Calculations on the point defect K(Ga) in luzonite Ga0.75Al0.25As (atomically ordered alloy) with DD-RSH-CAM yield a distance from the K atom to its nearest neighbour, As (charge -2) of 2.89 Å and a displacement of the K atom from the lattice site (charge -2) of 0.86 Å.